DFT results

[r²SCAN] NiPd5(103) slab (space group P4/nmm, tetragonal): γ_surf = 1.73 J m⁻²
[r²SCAN] ScZr2SnN2(20-23) slab (space group P63/mmc, hexagonal): γ_surf = 1.55 J m⁻²
[r²SCAN+rVV10] Hg2Cd2Te3Se (space group Pmm2), (001) surface: γ_surf = 0.24 J m⁻²
[r²SCAN+rVV10] W2Be17(10-11) slab (space group R-3m, rhombohedral): γ_surf = 2.72 J m⁻²
[r²SCAN] SrZr2CN2(0001) slab (space group R-3m, rhombohedral): γ_surf = 1.56 J m⁻²
[r²SCAN] La3InN2(10-12) slab (space group P63/mmc, hexagonal): γ_surf = 0.69 J m⁻²
[r²SCAN] ordered In0.25Al0.75N(230) slab (space group Pmn21, orthorhombic): γ_surf = 2.15 J m⁻²
[r²SCAN] BaLaMgWO5N(101) slab (space group P1, triclinic): γ_surf = 1.28 J m⁻²
[r²SCAN] gadolinium aluminate perovskite(010) slab: γ_surf = 1.66 J m⁻²
[r²SCAN] Ti7WRu6 (space group R-3), (3-1-21) surface: γ_surf = 3.02 J m⁻²
[r²SCAN] LaNi4Ru(131) slab (space group Cmmm, orthorhombic): γ_surf = 1.85 J m⁻²
[r²SCAN] Mg6PdHf5Br36(10-12) slab (space group P321, trigonal): γ_surf = 0.11 J m⁻²
[r²SCAN] Mn3SnSb(20-1) slab (space group C2/m, monoclinic): γ_surf = 0.72 J m⁻²
[r²SCAN+rVV10] Tl3NbS4(110) slab (space group I-43m, cubic): γ_surf = 0.26 J m⁻²
[r²SCAN] Ba4V2O8Te(100) slab (space group I-42d, tetragonal) (remark: perhaps lowered by a distortion): γ_surf = 0.43 J m⁻²
[r²SCAN] Th2TaVN6(112) slab (space group P21/c, monoclinic): γ_surf = 1.31 J m⁻²
[r²SCAN] TiTa2Co2CuInSn2(121) slab (space group Imm2, orthorhombic), no spin (remark: may be polar): γ_surf = 2.19 J m⁻²
[r²SCAN] ZnAl2GeAs4 (space group Cmc21), (110) surface: γ_surf = 0.58 J m⁻²
[r²SCAN] Ca7Cu8ZnO16(102) slab (space group P4mm, tetragonal): γ_surf = 1.09 J m⁻²
[r²SCAN] BaCaMg4N4(01-11) slab (space group P-3m1, trigonal): γ_surf = 0.83 J m⁻²
[r²SCAN] Zr5N6(11-22) slab (space group P63/mmc, hexagonal): γ_surf = 2.05 J m⁻²
[r²SCAN] ThB4O8 (space group Pnma), (001) surface: γ_surf = 0.98 J m⁻²
[r²SCAN+rVV10] K3Na3Bi7Te14(001) slab (space group Pm, monoclinic) (remark: may be polar): γ_surf = 0.31 J m⁻²
[r²SCAN] NaGdPd14S16(130) slab (space group C2, monoclinic): γ_surf = 0.91 J m⁻²
[r²SCAN] Ta5C3N3(001) slab (space group C2/m, monoclinic): γ_surf = 1.93 J m⁻²
[r²SCAN] Hf3Au4Sn4(010) slab (space group Pmn21, orthorhombic): γ_surf = 1.15 J m⁻²
[r²SCAN] NiPt2Si3(031) slab (space group Pnma, orthorhombic), no spin: γ_surf = 1.34 J m⁻²
[r²SCAN] Zr3Te(001) slab (space group I-4, tetragonal): γ_surf = 1.28 J m⁻²
[r²SCAN+rVV10] CuMg3AlTe5(111) slab (space group C222, orthorhombic) (remark: may be polar): γ_surf = 0.54 J m⁻²
[r²SCAN] Ta2Si3N6(0001) slab (space group R-3m, rhombohedral): γ_surf = 0.05 J m⁻²
[r²SCAN] Zn3BeO4(100) slab (space group Pmn21, orthorhombic): γ_surf = 1.20 J m⁻²
[r²SCAN+D4] ordered Hf1.5Ti0.5Te(001) slab (space group P4mm, tetragonal): γ_surf = 0.17 J m⁻²